First-principles data

We ran r2SCAN + Kubo-Greenwood on PBEsol geometries on random substitution of nitrogen by hydrogen in cubic titanium nitride (Fm-3m, #225) (5.8 per 100 lattice sites, or 12% of the N sites, atoms at rest, averaged over directions) (remark: not checked against measurements) and found that its residual electrical resistivity is 67.7 micro-ohm cm and its concentration-normalised residual resistivity of the defects is 12 μΩ cm per % of sites.
When random substitution of iridium by chlorine in cubic IrAl (Pm-3m, #221) (2.8 per 100 lattice sites, or 6% of the Ir sites, atoms at rest, averaged over directions) is calculated with LDA + Kubo-Greenwood on PBEsol geometries (remark: not checked against measurements; spin-orbit coupling, which is left out, would probably raise it; many defects may have changed form on relaxing), the residual electrical resistivity is 82.5 micro-ohm cm and the concentration-normalised residual resistivity of the defects is 29 μΩ cm per % of sites.
We ran LDA + Kubo-Greenwood on PBEsol geometries on anti-site disordering in tetragonal molybdenum disilicide (I4/mmm, #139) (long-range order parameter 0.50, where 1 is ordered and 0 random, atoms at rest, averaged over directions) (remark: not checked against measurements; the true value may be far higher, owing to localization; the host has few or slow carriers, so it may be off severalfold; run without spin, though such a defect may be magnetic; the lattice partly rebuilt itself on relaxing; a cell changed shape, which a film might not allow) and found that its residual electrical resistivity is 281 micro-ohm cm.
We ran r2SCAN + Kubo-Greenwood on PBEsol geometries on randomly placed N vacancies in HfN (Fm-3m) (5.8 per 100 lattice sites, or 12% of the N sites, atoms at rest, averaged over directions) (remark: not checked against measurements) and found that its residual electrical resistivity is 70.3 micro-ohm cm and its concentration-normalised residual resistivity of the defects is 12 μΩ cm per % of sites.